* cubic GaAs (F$\bar{4}$3m, no. 216), interstitial Na at the antiphase boundary on (110), after sliding sideways from the ideal structure, charge +1, relative to its lowest site in the bulk: r2SCAN (VASP) (remark: not checked against measurements) segregation energy at a site with 5 gallium and 5 arsenic neighbours, 1.0 Å from the fault centre -0.029 eV, segregation energy at a site with 1 gallium and 3 arsenic neighbours, 1.0 Å from the fault centre 0.100 eV, segregation energy at a site with 4 gallium and 6 arsenic neighbours, 3.0 Å from the fault centre -0.091 eV, segregation energy at a site with 4 arsenic neighbours, 3.0 Å from the fault centre 0.265 eV, segregation energy at a site with 4 arsenic neighbours, 5.0 Å from the fault centre 0.162 eV, segregation energy at a site with 4 gallium and 6 arsenic neighbours, 5.0 Å from the fault centre 0.014 eV
* Mg-Ge co-doped wurtzite AlN with 8.33% Mg and 8.33% Ge on the cation sites, stress-free, one quasi-random Al40Mg4Ge4N48 cell, lowest unconstrained path found for polarization reversal in 48 formula units: DFT (PBEsol) (remark: not checked against measurements) ΔE$_{sw}$ (switching barrier) 85.3 meV per formula unit
* amorphous 1:1:2 indium-gallium-zinc oxide, O atom (neighbours Ga at 1.86 Å (which has 4 O), Zn at 1.91 Å (4 O), In at 2.03 Å (5 O); 2.88 Å from the defect) at an O vacancy holding one H (charge -1; as H on metal; the missing O was bonded to 1 In, 1 Ga and 2 Zn; nearest metals In at 1.6 Å, Ga at 1.6 Å, Zn at 2.5 Å, Ga at 2.9 Å and Zn at 2.9 Å): HSE06 ΔSCF on r2SCAN geometries (remark: not checked against measurements; a learned potential made the glass; metals trap two of the electrons, and in HSE06 such forms are almost never as stable as charge +1; without the cell's charged background, about 0.2 eV higher per unit of positive charge) E$_B$(O 1s) − ⟨E$_B$(O 1s, defect-free film)⟩ -0.28 eV
* amorphous 2:1:2 indium-gallium-zinc oxide, O atom (bonded to 1 In and 3 Zn; 2.91 Å from the defect) at interstitial H (charge -1; as H on metal; nearest metals Zn at 1.7 Å, Zn at 1.7 Å, In at 3.2 Å, In at 3.2 Å and Zn at 3.5 Å): r2SCAN meta-GGA (remark: such values missed their lab check; a learned potential made the glass; usually not the lowest form at this charge) ¹⁷O quadrupole coupling constant (C_Q) -2.85 MHz, asymmetry parameter η of the electric field gradient tensor 0.52
* AlMe2(OiPr) adsorbed on α-cristobalite SiO2(101) with 4.9 F per nm², coverage 0.61 per nm², intact: rev-vdW-DF2//r2SCAN+rVV10 (remark: not checked against measurements; counts from the monomer, though the vapour can be largely dimers) adsorbate binding energy E$_b$ (more negative = stronger binding) -1.09 eV
* amorphous In-Ga mixed oxide with a molar In-to-Ga ratio of 1:1, Ga atom (with a share of the trapped electrons; neighbours O at 1.88, 1.90 and 1.94 Å; nearest metal In at 2.86 Å; 1.31 Å from the defect) at an O vacancy (charge 0; the missing O was bonded to 2 In and 2 Ga; nearest metals Ga at 1.3 Å, In at 1.9 Å, In at 2.2 Å, Ga at 2.6 Å and Ga at 3.6 Å): r2SCAN meta-GGA (remark: not checked against measurements; a learned potential made the glass; with the core hole its sign may differ) ΔE$_B$(Ga 1s, initial state) with respect to the pristine-film Ga average -0.09 eV, initial-state ΔBE(Ga 1s) vs. the same atom without the defect 0.01 eV
* elementary step Ta(CH$_3$)$_3$Cl$_2$* → Ta(CH$_3$)$_3$Cl* + Cl* on the Cl-precovered (7.9 per nm²) Si-terminated TaSi$_2$(10$\bar{1}$2) surface, 1.53 nm² cell: r2SCAN+rVV10//rev-vdW-DF2 (remark: the same calculation in rev-vdW-DF2 missed its lab check on clean surfaces' barriers; the layer has a lower arrangement that the search missed; the surface itself rearranges; counts from the reactant's rearranged layer; the top may be too high, as its layer is in a higher form than the reactant's; may include a further rebuilding of the surface; no saddle was found on the path; it binds differently on the clean surface) peak energy shift ΔE$_{peak}$ vs. the clean surface (proposed path, gas-referenced energies) 1.85 eV
* B-La co-doped wurtzite AlN with 12.5% B and 12.5% La on the cation sites, stress-free, one quasi-random Al36B6La6N48 cell, lowest unconstrained path found for polarization reversal in 48 formula units: DFT (PBEsol) (remark: not checked against measurements) ΔE$_{sw}$ (switching barrier) 31.8 meV per formula unit
* one Pd atom filling a single Si vacancy in the top atomic layer of the Si-terminated (110) facet of Mo$_3$Si: rev-vdW-DF2 (remark: this method missed its lab check on pure metals) ΔE$_{sub}$ (Pd from Pd(s), Si to Si(s)) 1.35 eV, E$_{segr}$ from a like site at 3.2 Å depth to this site (negative if exothermic) 0.06 eV
* TiN (Fm-3m), ordered alloy with S on 1 of 8 N sites, neutral Ti8N7S cell of symmetry Fm-3m, in tension along [100], other stresses relaxed: r2SCAN meta-GGA bond distance r_Ti–S (bond with the largest elongation, ε$_{tensile}$ = 12.5%) 2.678 Å, bond distance r_Ti–S (bond with the largest elongation, ε$_{tensile}$ = 15%) 2.747 Å, bond distance r_Ti–S (bond with the largest elongation, ε$_{tensile}$ = 17.5%) 2.819 Å, bond distance r_Ti–S (bond with the largest elongation, ε$_{tensile}$ = 20%) 2.899 Å
* reaction Ru(C2H5)Cp(CO)2* → Ru(cyclo[CCHCHCHCH])(C2H5)(CO)2* + H* on Ru(10-15) precovered with 4.1 C2H5 per nm², 1.69 nm² cell: harmonic transition-state theory on RPBE//rev-vdW-DF2 (remark: the barrier may be far too high, as the path may not begin at the reactant's lowest pose; any barrier to entering the layer is left out; may be too fast, as any rise to the separated fragments isn't counted) log10 of the unblocked reaction probability per gas-surface encounter at 300 °C (no blocking by the layer) -28.9
* GB diffusion of O in bcc Mo (along the Σ5(210)[001] STGB): RPBE (remark: the same calculation in r2SCAN missed its lab check; the path in the bulk is nearly flat, and its top is unsure) change in diffusion activation energy from bulk to boundary (direction of lowest activation energy) 0.63 eV
* bare W(110), C atom (in CH3; bonded to 3 H, and to 3 W of the surface) of the adsorbed product of the step GaMe3 → GaMe2* + Me*, coverage 0.88 per nm²: r2SCAN+rVV10 (remark: the product may have lower forms) smallest bond length d(C–H) 1.11 Å, largest bonded C–H distance 1.12 Å, length of the shortest bond from carbon to surface tungsten 2.27 Å, longest C–W(surf) bond length 2.42 Å, height h above the top non-H atom of the adsorbate-free slab 1.7 Å
* rock-salt MgO co-substituted with 1 B at Mg sites and 1 N at O sites in 16 formula units, lowest arrangement found, stress-free, space group Cm, pseudocubic axes a ≤ b ≤ c: DFT (PBEsol) (remark: not checked against measurements) lattice constant a 4.213 Å, length of lattice vector b 4.230 Å, c-axis length 4.230 Å, formula unit volume V$_{fu}$ 18.84 Å3, maximum deviation of the cell angles from 90° 0.6 °
* interstitial O near the interface of ZrO2/SiO2 on Si(001), 0.9 Å into the amorphous SiO2 from interface 1, the upper (001) face of Si against SiO2, bonded to 2 Si at charge +1, bonded to 2 Si at charge -2: HSE06 hybrid DFT (remark: one site in one model; a metastable level; its rebonding leaves an atom further out short of a bond; the defect moves or rebonds away from this site; not converged with the cell's size; this method missed its lab check) thermodynamic transition level ε(+1/0) relative to the Si valence band maximum 0.05 eV, energy from the +1/0 defect level up to the conduction band minimum of silicon 1.07 eV, ε(+1/0) − E$_{VBM}$, a-SiO$_2$ 3.95 eV, E$_C$ − E$_t$ (+1/0, a-SiO$_2$) 3.52 eV, ε(+1/0) − E$_{VBM}$, a-ZrO$_2$ 3.14 eV, E$_C$ − E$_t$ (+1/0, a-ZrO$_2$) 1.92 eV
* InN (10$\bar{1}$0) surface, otherwise clean, reaction Ga(C2H5)3(g) + NH2* → NH(Ga(C2H5)2)* + C2H6(g) (exchange with a surface group; the two bonds swap partners) at a surface In atom, a neighbouring N bears H, 1.61 nm² cell: rev-vdW-DF2//r2SCAN+rVV10 (remark: not checked against measurements; other bonds change too; the surface rearranged as it relaxed) ΔE$_{rxn}$ from the separated reactants to the separated products 0.08 eV, reaction energy ΔE, separated reactants → adsorbed products (before desorption) -0.25 eV, desorption energy of the gaseous product 0.33 eV
* ligand exchange Zr(N(CH$_3$)$_2$)4 + Si$_2$H$_6$ → ZrH(N(CH$_3$)$_2$)3 + CH$_3$N(CH$_3$)SiH$_2$SiH$_3$ in the gas phase: ωB97X-D3(BJ) entropy of reaction at 298 K and 1 bar 14.9 J/(mol K), ΣZPE(products) − ΣZPE(reactants) 2.7 kJ mol⁻¹
* near-interface Si dangling bond with three O back-bonds at SiO$_2$/Si-strained Si$_{0.75}$Ge$_{0.25}$(110), 4.3 Å into the amorphous SiO2 from interface 2, total charge 0, reaction: Si-H → bare Si + H on a nearby anion: HSE06 hybrid DFT (remark: one path at one site in one model; this method missed its lab check) E$_a$,fwd 3.77 eV
* amorphous 1:3:2 indium-gallium-zinc oxide, Zn atom (bonded to 4 O; 2.50 Å from the defect) at interstitial H (charge -1; as a hydroxyl; nearest metals Ga at 2.4 Å, Zn at 2.5 Å, In at 2.6 Å, Zn at 2.8 Å and Zn at 2.8 Å): HSE06 on r2SCAN geometries (remark: such values missed their lab check; a learned potential made the glass; metals trap two of the electrons, and in HSE06 such forms are almost never as stable as charge +1) ⁶⁷Zn quadrupolar coupling constant C_Q -29.5 MHz
* the aqueous oxidation of the Si-Si bond of SiF2-Si on an edge of a ten-atom cage cut from silicon and capped with H, as on a (100) face (a cluster model of silicon) by H2SO5, 3 further explicit waters, etchant at 1 mol/L, its parts already together, multistep oxidation: PBE0-D3(BJ)/SMD//B3LYP-D4 (remark: this method missed its lab check; the change with temperature is unreliable) common logarithm of the transition-state theory (TST) rate per bond per second with 1 molar pre-associated etchant at 80 °C -0.4, common logarithm of the transition-state theory (TST) rate per bond per second with 1 molar pre-associated etchant at 130 °C 0.0
* cubic ZnSe, Cr$_{\mathrm{Zn}}$ defect, net spin 3 μB at charge +1 and 4 μB at charge 0: HSE06 hybrid DFT (remark: such energies were too low in their lab check) vertical emission energy for radiative capture of an electron by the defect in charge state +1 1.61 eV, vertical photoionisation energy for electron release from charge state 0 2.29 eV, vertical photoluminescence energy for hole capture at charge 0 0.12 eV, vertical optical ionization energy, hole to the valence band, initial charge state +1 0.81 eV
* InP(110) surface, no adsorbates or surface termination groups, reaction NH3 → NH2* + H* (dissociative adsorption), 1.47 nm² cell: RPBE//r2SCAN+rVV10 (remark: not checked against measurements) adsorption energy before reaction (negative if bound) -0.72 eV, E$_{rxn}$ (product vs. separated reactants) 0.98 eV, energy of reaction from isolated reactants to product, at the best site identified 0.28 eV
* Mo substituting for Cu at the coincidence interface of Al-terminated θ-CuAl$_2$(001) with O-terminated α-quartz SiO$_2$(0001), substituting for Cu 2.2 Å from the interface plane, one solute atom per 1.08 nm², matched at 3:5 surface cells, rotated by 15°, SiO2 strained by 3.5% and -0.4%: r2SCAN meta-GGA (remark: not checked against measurements; an idealized interface, with no sites tried inside the SiO2; the partner has distorted) ΔE$_{seg}$ from a substitutional site in bulk CuAl$_2$ (negative = attractive) -0.26 eV
* tetragonal Al$_3$Hf (I4/mmm, no. 139), free-standing 0.77 nm diameter [001] nanowire, D022 structure, 24 atoms per repeat, as Al18Hf6: r2SCAN meta-GGA (remark: partly reconstructed from the ideal cut; magnetic here, unlike the bulk, perhaps spuriously) mean relative bond-length change Δd/d$_0$ on relaxing the ideal bulk-truncated structure 1.3 %, maximum transverse internuclear separation d$_{max}$ in the wire 6.9 Å